DFT results

Task: estimate the rVV10 result for HfTiTe4 [P2/m] (at 3 GPa) (remark: without LO-TO splitting).
Answer: top optical phonon 244 cm⁻¹

Q: What does r2SCAN+D3(BJ) give for HfSn2Se6 [R-3, #148] ([11-20] axis strained uniaxially by +3.6%)?
A: The lowest optical phonon at the zone centre (negative if imaginary) is 26.47 cm⁻¹.

Task: estimate the PET-OMat-S (machine-learned potential) result for SrYAuS3 [Cmcm, #63].
Answer: energy of formation -1.57 eV per atom

Task: estimate the DFT (r2SCAN) result for Pd2CuIn [P4/mmm, #123].
Answer: density of states within about 0.2 eV of the Fermi level 0.235 states/eV per atom, mean Fermi velocity 6.672 10⁵ m/s, shear modulus (Hill average) 58.94 GPa, Young's modulus (Hill average) 156.6 GPa, elastic constant C11 207.4 GPa and elastic constant C12 119.0 GPa

Task: estimate the GW (G0W0@r2SCAN) result for InCdF3 [Pm-3m, #221] (cell parameters taken from InZnF3).
Answer: computed smallest direct gap 5.192 eV

Q: What does DFT-PBEsol give for Sc2O2Se [P-3m1, #164] (-3% axial strain along [0001] at fixed cross-section)?
A: The lowest optical phonon at the zone centre (negative if imaginary) is 169.0 cm⁻¹.

Q: What does PBEsol+DMFT give for V2In2N [R-3m, #166]?
A: The largest lasting moment of a d shell in the paramagnet is 0.221 μB, the largest instantaneous moment of a d shell is 1.824 μB and the mass enhancement of the quasiparticles is 1.273.

Task: estimate the PET-MAD-S 1.6 (machine-learned potential) result for Cd7S5Te2 [R3m, #160].
Answer: lowest optical phonon at the zone centre (negative if imaginary) 19.26 cm⁻¹, mean lattice thermal conductivity at 300 K 3.815 W/(m K), lattice thermal conductivity across the c axis at 300 K 4.178 W/(m K), lattice thermal conductivity along the c axis at 300 K 3.089 W/(m K) and mean lattice thermal conductivity at 300 K with a single isotope of each element 3.896 W/(m K)

Task: estimate the DFT (r2SCAN) result for Cs4IrO4 [C2/m] (remark: without LO-TO splitting).
Answer: top optical phonon 696 cm⁻¹

Task: estimate the DFT-PBEsol result for Ra2SO [Imm2, #44].
Answer: shear modulus (Hill average) 13.26 GPa, Young's modulus (Hill average) 36.05 GPa, highest zone-centre vibration of the computed cell 331.1 cm⁻¹, energy of mixing from RaO and RaS in the P63/mmc structure 94.03 meV/atom, Poisson's ratio (Hill average) 0.360 and longitudinal speed of sound in a polycrystal 2.900 km/s

Task: estimate the DFT-PBEsol result for CaTiIr [P4/nmm, #129].
Answer: energy of formation -0.53 eV per atom

Q: What does DFT (LDA) give for rocksalt TiC [Fm-3m, #225] ([110] axis strained uniaxially by +1.5%)?
A: The density of states within about 0.2 eV of the Fermi level is 0.150 states/eV per atom, the energy relative to the unstrained cell is 3.009 meV/atom and the uniaxial stress, positive in tension is 6.711 GPa.

Task: estimate the hybrid DFT (HSE06) result for TaGe2 [I4/mmm, #139].
Answer: density of states within about 0.2 eV of the Fermi level 0.221 states/eV per atom and mean Fermi velocity 9.689 10⁵ m/s

Q: What does DFT-PBEsol give for K2MgZnSTe2 [Cm, #8]?
A: The lowest optical phonon at the zone centre (negative if imaginary) is 57.30 cm⁻¹, the mean electronic relative permittivity is 5.204 and the long-wavelength refractive index (mean over directions) is 2.281.

Task: estimate the OFR2 result for CoRuAu2 [I-4m2, #119].
Answer: net moment 0.95 μB per atom

Task: estimate the DFT (r2SCAN) result for pyrite-type GeN2 (under biaxial strain of +1.5% in the (001) plane).
Answer: lowest optical phonon at the zone centre (negative if imaginary) 217.1 cm⁻¹, mean electronic relative permittivity 6.921 and long-wavelength refractive index (mean over directions) 2.631